DFT results

| compound | theory | remark | ΔE_sub (P from PH3(g) − 3/2 H2(g), Ta to Ta(s)) [eV] |
|---|---|---|---|
| phosphorus replacing one tantalum atom 3.7 Å below the nitrogen-terminated (10-11) face of ε-phase TaN | BEEF-vdW on rescaled rev-vdW-DF2 geometries | the same calculation in rev-vdW-DF2 missed its lab check on pure metals; metastable, as a structure with a displaced host atom lies lower | 5.20 |